Computed values

Q: What does the study of doping limits (r2SCAN+rVV10, against HSE06's band edges) give for Na2Al2Si2Te2Se5S [P-1]?
A: The n-type doping limit below the conduction-band bottom is 1.14 eV.

Task: estimate the DFT (r2SCAN) result for MgMoB4 [Cmcm, orthorhombic].
Answer: volume 9 Å³/atom